Simulation summary

With DFT (r2SCAN), we obtain for ordered Ga₀.₅Al₀.₅P (space group #115) a powder SHG coefficient of 23.9 pm/V, a maximum SHG coefficient d for parallel pump and harmonic polarizations of 32.7 pm/V and a Miller's rule coefficient Δ of 0.061 pm/V.
With DFT (r2SCAN), we obtain for ZnBeS₂ (space group #31) a powder SHG coefficient of 4.76 pm/V, a maximum SHG coefficient d for parallel pump and harmonic polarizations of 6.91 pm/V and a Miller's rule coefficient Δ of 0.064 pm/V.